H2KO3PTe [Cm] / r²SCAN / min. H–1NN distance: 1.020 angstrom / maximum first-shell bond length around hydrogen: 1.020 angstrom